compound; case; method; remark; energy of the initial state relative to the neutral dangling bond alone, H2 in the gas and a hole at the valence edge of In0.5Ga0.5As [eV]; energy of the transition state relative to the neutral dangling bond alone, H2 in the gas and a hole at the valence edge of In0.5Ga0.5As [eV]
dangling bond of As3≡Ga• type near the In₀.₅Ga₀.₅As(110)/Al₂O₃ interface; 1.2 Å into the In0.5Ga0.5As from interface 1, the upper (110) face of In0.5Ga0.5As against Al2O3, total charge +1, reaction: Ga-H + H on an anion → bare Ga + H2; r2SCAN; "one path at one site in one model; an end point may not be fully relaxed; not checked against measurements"; -1.39; -0.22